crystal  symmetry  method  remark  net magnetization [μ_B/atom]
Sr2AlSbO6  R-3m  r2SCAN meta-GGA  -  0.00
potassium sodium oxide KNaO2  I4_122  r2SCAN meta-GGA  -  0.00
Sb2O3  P6_3  DFT (PBE)  -  0.00
RhSbO4  I4_1md  DFT (PBE)  -  0.00
Mn4Ni3CuAs4  P-43m  r2SCAN meta-GGA  -  1.42
hexagonal perovskite CuCsCl3  P6_122  r²SCAN+rVV10  the magnetic order is undecided  0.20
cesium samarium manganese selenide CsSmMnSe3  Cmcm  r²SCAN+rVV10  4f moments left out  0.00
sodium lithium fluoride NaLi2F3  Cmc2_1  HSE06 hybrid DFT  -  0.00
V2Cr3S6Cl2  P-3m1  r2SCAN meta-GGA  the magnetic order is undecided  0.00
lithium manganese iron oxide LiMn2FeO4  Pmn2_1  r2SCAN meta-GGA  -  0.62
lithium europium copper antimonide LiEu2CuSb2  Pmma  r2SCAN meta-GGA  -  2.33
lithium copper germanide LiCuGe  P4/nmm  r2SCAN meta-GGA  -  0.00